Simulation summary

## EuReO4 (Cmcm)
r2SCAN results
atomic volume: 13.4 Å³/atom

## Nb$_{14}$MoGa (P4/mmm, #123)
r2SCAN results
atomic volume: 17.7 Å³/atom

## Ti$_{5}$Si$_{2}$P$_{2}$ (Cmce, #64)
r2SCAN results
atomic volume: 14.9 Å³/atom

## K$_{2}$CrPu$_{3}$O$_{12}$ (Cm, #8)
r2SCAN+U results
atomic volume: 17.1 Å³/atom

## Na$_{3}$Er$_{2}$TmTe$_{6}$ (C2/m, #12)
r2SCAN+rVV10 results
atomic volume: 30.4 Å³/atom

## ThPuO$_{4}$ (R$\bar{3}$m, #166)
r2SCAN+U results
atomic volume: 13.9 Å³/atom

## KMnTiCl$_{6}$ (C2/c, #15)
r2SCAN+U+rVV10 results
atomic volume: 26.9 Å³/atom

## LaPdScS3 (P21/m)
r2SCAN results
atomic volume: 20.3 Å³/atom